First-principles data

According to DFT-r2SCAN, cubic Pt7Au [Fm-3m, no. 225] has a bulk modulus B0 of 256 GPa.